When tetragonal nickel monosilicide (NiSi) [I41/amd] is calculated with WC, the DOS within ~0.2 eV of EF is 0.564 states/eV per atom and the Fermi-surface average of vF is 4.315 10⁵ m/s.
When Ga2TaSbO8 [Cmmm] is calculated with PBEsol, the hole conductivity effective mass (directional harmonic mean) is 1.585 m₀, the GH is 100.4 GPa, the Young's modulus (Voigt–Reuss–Hill average) is 258.8 GPa, the isotropic Poisson ratio (VRH) is 0.288 and the polycrystalline longitudinal sound velocity is 6.825 km s⁻¹.
We ran r2SCAN on monoclinic gallium(III) oxide (-1% [010] uniaxial strain) and found that its lowest q = 0 optical phonon frequency ν_opt (minus sign if imaginary) is 111.8 cm⁻¹, its average lattice thermal conductivity at 300 K is 19.39 W m⁻¹ K⁻¹ and its directionally averaged lattice thermal conductivity at 300 K without isotope scattering is 19.60 W m⁻¹ K⁻¹. Measurements on unstrained Ga2O3 (β, C2/m) find a thermal conductivity of 21 W/(m K).
When rhombohedral In4AlP2Sb3 [R3m] is calculated with r2SCAN, the average volume per atom is 30.1 A^3/atom.
When C54 titanium digermanide (-1.5% uniaxial deformation along [001], cell otherwise fixed) is calculated with HSE06 (remark: without LO-TO splitting), the highest phonon wavenumber at q = 0 (without LO–TO splitting) is 345 cm⁻¹.
We ran r²SCAN+D3(BJ) on trigonal ZrSn3S7Se [P3m1] (+3.38% shear, axes [11-20] and [1-100]) and found that its lowest q = 0 optical phonon frequency ν_opt (minus sign if imaginary) is 17.95 cm⁻¹.
When MnAuGa [P63/mmc] is calculated with r2SCAN, the net magnetic moment μ is 1.39 μB per atom.
When tetragonal SrCuSeF [P4/nmm] (+2% [110] uniaxial strain) is calculated with PET-OMAD-S (machine-learned potential), the strain energy is 1.310 meV per atom and the stress along the uniaxial loading direction (positive for tension) is 1.188 GPa.
When orthorhombic Y2PtP [Amm2] is calculated with PET-OMat-S (machine-learned potential), the average volume per atom is 21.7 A^3/atom.
When cubic NiCu4Sn [F-43m] is calculated with WC (remark: doubtful: it includes the strain energy of another functional's geometry), the ΔHf is 0.07 eV atom⁻¹.
We ran WC on trigonal Ga3P2As [P3m1] (under biaxial strain of -0.75% in the (0001) plane) and found that its strain energy is 1.398 meV per atom and its mean biaxial stress (tension positive) is -1.400 GPa.
When tetragonal AgLiIn2Se4 [I-4] is calculated with HSE06, the ΔHf is -0.78 eV atom⁻¹.
When CdHgS2 [P-4m2] (2 + 2 superlattice) is calculated with PBEsol, the average lattice thermal conductivity at 300 K is 1.810 W m⁻¹ K⁻¹, the κ_lat ⊥ c at 300 K is 2.005 W m⁻¹ K⁻¹, the lattice thermal conductivity in the c direction at 300 K is 1.419 W m⁻¹ K⁻¹ and the directionally averaged lattice thermal conductivity at 300 K without isotope scattering is 1.828 W m⁻¹ K⁻¹.
We ran PBEsol on orthorhombic La2PdCu [Amm2] and found that its average volume per atom is 24.3 A^3/atom.
We ran HSE06 on monoclinic HfNiTi2Si4 [Pm] and found that its calculated band gap is 0.00 eV.
We ran LDA on cubic Na8SeO3 [Pm-3m] (remark: doubtful: the cell and its end members may not have kept one structure) and found that its mixing enthalpy with respect to Fm-3m Na2O and Fm-3m Na2Se is 100.1 meV per atom.